O-covered Ir(111) (0.25 ML, fcc sites, 2×2), I atom (in HfI3; bonded to Hf) of reacted HfI4 (split into HfI3 (on Ir and O) and I (on Ir)), adsorption density 0.98 nm⁻²
functional: r²SCAN on r²SCAN+rVV10 geometries
remark: other products may be lower; a charge-transfer final state, so the main line may lie higher
Bader charge of I (with the core hole, counting its charge): 0.05 e
adsorbate's gain of Bader electrons with the core hole (which overstates the charge transfer): 0.76

gaseous trifluoroiodomethane (CF3I), I atom (bonded to C), molecule in isolation
functional: r²SCAN on r²SCAN+rVV10 geometries
Bader charge of I (ground state): 0.13 e
Bader charge of I (with the core hole, counting its charge): 0.66 e

hydroxylated monoclinic HfO2(-111), with 2.3 terminal OH and 2.3 bridging OH per nm², I atom (bonded to Hf, and to Hf of the surface; one of 3 alike) of intact adsorbed HfI4, coverage 0.76 per nm²
functional: r²SCAN on r²SCAN+rVV10 geometries
remark: at best metastable, as a reacted form is lower; a bond of the surface opens
Bader charge of I (ground state): -0.55 e
Bader charge of I (with the core hole, counting its charge): 0.09 e
adsorbate's gain of Bader electrons with the core hole (which overstates the charge transfer): 0.19
range of the initial-state I 3d5/2 shifts over the like atoms (highest less lowest): 0.18 eV

bare Si(100) p(2×2) surface with tilted dimers, I atom (bonded to Si of the surface) of reacted TiI4 (split into I3Ti (on Si) and I (on Si)), adsorption density 0.85 nm⁻²
functional: r²SCAN on r²SCAN+rVV10 geometries
remark: other products may be lower
Bader charge of I (ground state): -0.55 e
Bader charge of I (with the core hole, counting its charge): 0.07 e
adsorbate's gain of Bader electrons with the core hole (which overstates the charge transfer): 0.29